crystal & space group & functional & lowest optical phonon at the zone centre (negative if imaginary) [cm⁻¹] \\
\hline
NaLiS2 & P6_3/mmc & WC & -25.82 \\